DFT results

crystal	space group	theory	result
Rb3VNF5	No. 87	r2SCAN+U	largest atom-resolved magnetic moment 1.57 μ_B; magnetization 0.00 T; energy of the lowest non-ferromagnetic order relative to the ferromagnetic state -348 meV per magnetic atom
CsYNiF6	No. 216	r2SCAN+U	volume 16.9 A^3/atom
TiTaAlC	No. 164	r2SCAN	total magnetic moment per atom 0.00 μ_B/atom
K2PtBi2	Cmcm	r2SCAN+rVV10	E_form -0.42 eV atom⁻¹
TaFe3	No. 123	r2SCAN	largest atom-resolved magnetic moment 2.28 μ_B; magnetization 1.13 T; absolute value of the spin polarization at E_F 81 %; energy of the lowest non-ferromagnetic order relative to the ferromagnetic state 29.9 meV per magnetic atom
NaSbO3	No. 62	r2SCAN	E_form -1.62 eV atom⁻¹
K4BeP2	No. 166	HSE06	calculated direct gap E_g^dir 1.86 eV
BiCuP2Se6	No. 163	r2SCAN+D4	E_form -0.21 eV atom⁻¹